Computed values

N4 Si1 Sn1 Zn2 (010) (Pmn2$_1$, No. 31), 11.2-Å-thick slab | TASK | valence band maximum below the vacuum level: 5.07 eV
fergusonite LuNbO4 (C2/c), Ru substituting for Nb, 12.5% Ru | PBEsol | calculated occupied-unoccupied gap: 0.226 eV
ZrPdSn intermetallic (Pnma, No. 62), (010) facet, 4.5-Å-thick slab | r2SCAN | calculated band gap: 0.00 eV
Cd1 Se2 Te2 Zn3 (P3m1, No. 156), Al at the Cd position, 1/4 substitution | r2SCAN | energy of substitution: 0.57 eV
Ta4Nb5Rh (P4/mmm), (110) surface, 9.2 Å film | HSE06 | electron work function: 4.64 eV
LaY4 (R-3m), neutral La interstitial, 35-atom cell, Y-rich | r2SCAN | defect formation energy: 1.34 eV
Hg2 Se4 Te1 Zn3 (010) (R3m, No. 160), 6.3-Å-thick slab | rev-vdW-DF2 | valence band maximum below the vacuum level: 5.53 eV
BaYAgSSe2 (Cmcm) | r2SCAN | average volume per atom: 26.1 Å3/atom
Y$_3$PdAl$_3$Si$_2$ (yttrium palladium aluminum silicide), (10$\bar{1}$0) slab, around 12 Å in thickness, indices relative to the ordered structure's axes, outermost Y exchanged for Lu | r2SCAN | average DOS within approximately ±0.2 eV of the Fermi level: 0.262 states/eV per atom
SrZn$_2$Al$_6$ intermetallic (P4/mmm, No. 123), K at the Sr position, 1/4 substitution | PET-OMat-S (machine-learned potential) | energy of substitution: 1.42 eV
CaCdPb intermetallic (P$\bar{6}$2m, No. 189), (10$\bar{1}$0) facet, 20.0-Å-thick slab | r2SCAN | γ$_{surf}$: 0.79 J m-2
CrCu$_3$Se$_4$ (chromium copper selenide) (P$\bar{4}$3m, No. 215), Ga at the Cr position, 1/4 substitution | r2SCAN | a-axis lattice constant: 5.581 Å | average nearest-neighbor distance at the 4-coordinate dopant site: 2.464 Å | per-atom volume change ΔV/V$_0$: -0.837 %
Ti$_4$CoAg intermetallic (P4/mmm, No. 123), (110) facet, 8.3-Å-thick slab | HSE06 | average DOS within approximately ±0.2 eV of the Fermi level: 0.466 states/eV per atom | spin polarization near the Fermi level: 4.96 % | maximum local spin moment: 1.733 Bohr magnetons
C3 Si2 Ti1 (11$\bar{2}$0) (P3m1, No. 156), 7.8-Å-thick slab | vdW-DF3-opt1 (remark: doubtful: it includes the strain energy of another functional's geometry) | γ$_{surf}$: 2.50 J m-2
MgZrRh intermetallic (Pnma, No. 62) | PBEsol | average DOS within approximately ±0.4 eV of the Fermi level: 0.619 states/eV per atom | arithmetic mean of the Voigt and Reuss shear moduli: 44.29 GPa | E$_{Hill}$: 117.9 GPa | VRH Poisson's ratio: 0.331 | longitudinal sound speed in the polycrystalline material: 5.073 km s⁻¹ | transverse elastic wave velocity in the polycrystal: 2.551 km s⁻¹
Bi1 K1 Se1 Te1 (11$\bar{2}$0) (R3m, No. 160), 6.6-Å-thick slab | HSE06 | calculated minimum direct energy gap: 1.622 eV
C1 N2 Ti3 (P2$_1$/m, No. 11), Cl at the C position, 1/4 substitution | PBEsol | average DOS within approximately ±0.4 eV of the Fermi level: 0.373 states/eV per atom
MoCu intermetallic (P4/mmm, No. 123), (110) facet, 9.1-Å-thick slab | r2SCAN | average nearest-neighbor distance ⟨d$_{NN}$⟩: 2.508 Å | slab thickness between the outermost nuclei: 7.087 Å | minimum interatomic distance: 2.467 Å
C1 Cr1 N1 Zr1 (R3m, No. 160) | PET-OMat-S (machine-learned potential) (remark: not the ground state) | c$_{44}$: 135.4 GPa | VRH Poisson's ratio: 0.258 | longitudinal sound speed in the polycrystalline material: 7.939 km s⁻¹ | transverse elastic wave velocity in the polycrystal: 4.534 km s⁻¹ | Debye temperature from elastic constants: 679.1 K
Mo$_6$Cr$_7$ intermetallic (R$\bar{3}$m, No. 166), (10$\bar{1}$1) facet, 12.3-Å-thick slab | PBEsol | average DOS within approximately ±0.2 eV of the Fermi level: 1.125 states/eV per atom
HfNbCoSi$_2$ (hafnium niobium cobalt silicide) (C2/m, No. 12), (010) facet, 7.6-Å-thick slab | SG4 | calculated band gap: 0.00 eV
Ag$_{17}$Cu$_3$ intermetallic (P1, No. 1), Cd at the Ag position (site 13 of 17), 1/34 substitution | OFR2 (remark: doubtful: it includes the strain energy of another functional's geometry) | energy of substitution: -0.17 eV
Ga2 In4 S1 Se5 (P3m1, No. 156), neutral In monovacancy (site 2 of 4), 36-atom supercell, elemental reference states | LDA (remark: doubtful: it includes the strain energy of another functional's geometry) | defect formation energy: 2.40 eV
Ga6 S1 Se5, neutral Se monovacancy (site 4 of 5) in a sheet, supercell of 36 atoms | r²SCAN+D3(BJ)-ATM | electron affinity χ: 4.61 eV